DFT results

formula	system	method	remark	isotropic part of the ¹¹⁵In hyperfine tensor [MHz]	principal ¹¹⁵In hyperfine coupling constant of least magnitude [MHz]	intermediate-magnitude principal value of the ¹¹⁵In hyperfine tensor [MHz]	¹¹⁵In A-tensor principal value (largest by absolute value) [MHz]
amorphous In-Ga-Zn-O (In:Ga:Zn = 2:1:1)	In atom (neighbours O at 2.08, 2.15, 2.18, 2.18, 2.22 and 2.30 Å; nearest metal Zn at 2.93 Å; 4.99 Å from the defect) at an O vacancy holding one H (charge 0; as H on metal; the missing O was bonded to 2 In and 1 Ga; nearest metals In at 1.7 Å, Ga at 2.0 Å, In at 2.2 Å, Zn at 3.8 Å and In at 3.9 Å)	HSE06 on r2SCAN geometries	not checked against measurements; a learned potential made the glass; it may ionize in a larger cell; this method's Ga and In couplings were 30 to 70% too small in two measured radicals; the isotropic part lacks core polarization; this form is never the stable one in HSE06	20.0	18.8	19.0	22.2
amorphous phase of InGaZnO4 (270 K/ps quench)	In atom (neighbours O at 2.06, 2.07, 2.09 and 2.09 Å; nearest metal In at 3.40 Å; 3.56 Å from the defect) at an O vacancy holding one H (charge 0; as H on metal; the missing O was bonded to 2 In, 1 Ga and 1 Zn; nearest metals In at 2.1 Å, Zn at 2.2 Å, In at 2.3 Å, Ga at 3.2 Å and Ga at 3.4 Å)	HSE06 on r2SCAN geometries	not checked against measurements; a learned potential made the glass; it may ionize in a larger cell; this method's Ga and In couplings were 30 to 70% too small in two measured radicals; the isotropic part lacks core polarization; this form is never the stable one in HSE06	81.0	80.0	80.0	84.0
amorphous In-Ga-Zn-O (In:Ga:Zn = 1:1:2)	In atom (neighbours O at 2.11, 2.16 and 2.18 Å; H at 2.05 Å; nearest metal Zn at 2.78 Å; 1.63 Å from the defect) with the most spin in its sphere at an O vacancy holding one H (charge 0; as H on metal; the missing O was bonded to 1 In, 1 Ga and 2 Zn; nearest metals In at 1.6 Å, Zn at 2.3 Å, Zn at 2.4 Å, Ga at 2.4 Å and Ga at 3.5 Å)	HSE06 on r2SCAN geometries	not checked against measurements; a learned potential made the glass; this method's Ga and In couplings were 30 to 70% too small in two measured radicals; the isotropic part lacks core polarization; this form is never the stable one in HSE06	4097	4016	4027	4247
amorphous indium gallium oxide with an atomic In:Ga ratio of 1:2	In atom (neighbours O at 2.11, 2.13, 2.25, 2.26, 2.27 and 2.50 Å; nearest metal Ga at 3.10 Å; 4.33 Å from the defect) at an O vacancy holding one H (charge 0; as H on metal; the missing O was bonded to 4 Ga; nearest metals Ga at 1.7 Å, Ga at 2.0 Å, Ga at 2.1 Å, Ga at 2.1 Å and Ga at 3.3 Å)	HSE06 on r2SCAN geometries	not checked against measurements; a learned potential made the glass; this method's Ga and In couplings were 30 to 70% too small in two measured radicals; the isotropic part lacks core polarization; this form is never the stable one in HSE06	164	160	160	171